{"formula": "ordered Hf0.5Zr0.5Cl4", "sg": "P2", "xc": "GGA-PBEsol", "remark": "doubtful", "hole effective mass mh* harmonically averaged over directions [m_0]": 2.054}
{"formula": "Na5InSe4", "sg": "P21/m", "xc": "GGA-PBEsol", "hole effective mass mh* harmonically averaged over directions [m_0]": 0.462}
{"formula": "ordered WS1.5Te0.5", "sg": "Pmc21", "case": "nanosheet, layer count 2", "xc": "PBE+D3(BJ)", "hole effective mass mh* harmonically averaged over directions [m_0]": 1.669}
{"formula": "ZrSiC2", "sg": "P63mc", "xc": "GGA-PBE", "hole effective mass mh* harmonically averaged over directions [m_0]": 0.247, "arithmetic mean of the Voigt and Reuss shear moduli [GPa]": 47.20, "E_Hill [GPa]": 128.7, "second-order elastic constant C11 [GPa]": 264.0, "second-order elastic constant C12 [GPa]": 90.53}
{"formula": "YInAl2O6", "sg": "R32", "xc": "LAK", "hole effective mass mh* harmonically averaged over directions [m_0]": 0.843}
{"formula": "ordered GeS0.5Se0.5", "sg": "P21/m", "xc": "rev-vdW-DF2", "hole effective mass mh* harmonically averaged over directions [m_0]": 0.473}
{"formula": "calcium titanium trioxide", "sg": "R-3", "xc": "r²SCAN+rVV10", "remark": "doubtful", "hole effective mass mh* harmonically averaged over directions [m_0]": 2.033}
{"formula": "Hf2ZrPtS8", "sg": "P-1", "xc": "PBE+D3(BJ)", "hole effective mass mh* harmonically averaged over directions [m_0]": 0.622, "arithmetic mean of the Voigt and Reuss shear moduli [GPa]": 26.05, "E_Hill [GPa]": 63.72, "highest Gamma-point phonon wavenumber of the calculated cell [cm-1]": 338.2, "Voigt-Reuss-Hill Poisson ratio ν_VRH": 0.223}
{"formula": "LiAlO2", "sg": "P41212", "xc": "GGA-PBE", "hole effective mass mh* harmonically averaged over directions [m_0]": 2.579}
{"formula": "ordered Hf0.5Zr0.5SnS4", "sg": "Pm", "case": "nanosheet, layer count 2", "xc": "r²SCAN+D3(BJ)", "hole effective mass mh* harmonically averaged over directions [m_0]": 0.429}
{"formula": "ScInN2", "sg": "C2/m", "xc": "GGA-PBEsol", "remark": "doubtful", "hole effective mass mh* harmonically averaged over directions [m_0]": 0.634}
{"formula": "HgInGaTe4", "sg": "I-4", "xc": "GGA-PBEsol", "hole effective mass mh* harmonically averaged over directions [m_0]": 0.127, "arithmetic mean of the Voigt and Reuss shear moduli [GPa]": 15.80, "E_Hill [GPa]": 40.42, "highest Gamma-point phonon wavenumber of the calculated cell [cm-1]": 210.9, "formation energy referenced to the I-42m phases of HgIn2Te4 and HgGa2Te4 [meV atom⁻¹]": -2.543, "Voigt-Reuss-Hill Poisson ratio ν_VRH": 0.279}
{"formula": "3R-molybdenum(IV) selenide", "case": "nanosheet, layer count 4", "xc": "rVV10", "hole effective mass mh* harmonically averaged over directions [m_0]": 0.887}
{"formula": "cubic barium metastannate", "sg": "Pm-3m", "xc": "GGA-PBE", "remark": "doubtful", "hole effective mass mh* harmonically averaged over directions [m_0]": 1.006}
{"formula": "Sn3ZnO4", "sg": "Amm2", "xc": "PBE+D3", "hole effective mass mh* harmonically averaged over directions [m_0]": 0.838}
{"formula": "diantimony trisulfide", "sg": "R-3m", "case": "nanosheet, layer count 2", "xc": "optB88-vdW", "hole effective mass mh* harmonically averaged over directions [m_0]": 1.472}
{"formula": "ordered MgSn0.5Si0.5N2", "sg": "Pc", "xc": "LDA", "hole effective mass mh* harmonically averaged over directions [m_0]": 1.123}
{"formula": "Th2SiGeO8", "sg": "I-4m2", "xc": "r²SCAN", "hole effective mass mh* harmonically averaged over directions [m_0]": 1.430, "arithmetic mean of the Voigt and Reuss shear moduli [GPa]": 57.52, "E_Hill [GPa]": 155.3, "highest Gamma-point phonon wavenumber of the calculated cell [cm-1]": 894.7, "formation energy referenced to the I41/amd phases of ThSiO4 and ThGeO4 [meV atom⁻¹]": 4.719, "Voigt-Reuss-Hill Poisson ratio ν_VRH": 0.350}
{"formula": "ZrGe2O6", "sg": "C222", "xc": "GGA-PBE", "remark": "doubtful", "hole effective mass mh* harmonically averaged over directions [m_0]": 2.857}
{"formula": "InGaSe2", "sg": "P63mc", "xc": "LDA", "hole effective mass mh* harmonically averaged over directions [m_0]": 0.121}
{"formula": "ordered Mg0.5Cd0.5SeO4", "sg": "C2/m", "xc": "PBE+D3", "hole effective mass mh* harmonically averaged over directions [m_0]": 1.855}
{"formula": "Cs2PbSnBrCl5", "sg": "I4mm", "xc": "r²SCAN", "hole effective mass mh* harmonically averaged over directions [m_0]": 0.158}
{"formula": "ordered Ge0.5Si0.5O2", "sg": "I41md", "xc": "r²SCAN", "hole effective mass mh* harmonically averaged over directions [m_0]": 1.269}
{"formula": "In2Al8P5As5", "sg": "Cm", "xc": "GGA-PBEsol", "hole effective mass mh* harmonically averaged over directions [m_0]": 0.402}
{"formula": "Ga4Al2P3N3", "sg": "C222", "xc": "AM05", "hole effective mass mh* harmonically averaged over directions [m_0]": 0.506, "formation energy referenced to the I-4m2 phases of Ga2AlN3 and Ga2AlP3 [meV atom⁻¹]": 176.1}
{"formula": "BaSc2B2O7", "sg": "R32", "xc": "GGA-PBE", "remark": "doubtful", "hole effective mass mh* harmonically averaged over directions [m_0]": 2.698}
{"formula": "ordered InSe0.25S0.75", "sg": "R3m", "xc": "r²SCAN+rVV10", "hole effective mass mh* harmonically averaged over directions [m_0]": 0.293}
{"formula": "GaAlP2", "sg": "P3m1", "xc": "GGA-PBE", "hole effective mass mh* harmonically averaged over directions [m_0]": 0.314}
{"formula": "ordered MoSSe0.5Te0.5", "sg": "Cm", "case": "nanosheet, 1 layer thick", "xc": "LDA", "hole effective mass mh* harmonically averaged over directions [m_0]": 1.155}
{"formula": "Al6AsP2Sb3", "sg": "Cm", "xc": "PW91", "hole effective mass mh* harmonically averaged over directions [m_0]": 0.218}
{"formula": "PbBr2", "sg": "P63mc", "case": "sheet, 3 layers", "xc": "r²SCAN+rVV10", "remark": "doubtful", "hole effective mass mh* harmonically averaged over directions [m_0]": 3.416}
{"formula": "NaLiTa2O6", "sg": "R3", "xc": "SCAN", "hole effective mass mh* harmonically averaged over directions [m_0]": 2.353}